Calculated properties

At the r2SCAN level, Sr2Pd5Zn5 [Pmmm] shows an elastic constant C44 of 35.2 GPa, an elastic constant C55 of 40.8 GPa and an elastic constant C66 of 41.3 GPa.
At the r2SCAN level, Y3Pt3Zn [Cmcm, No. 63] shows a Fermi-level density of states of 0.61 per eV per atom.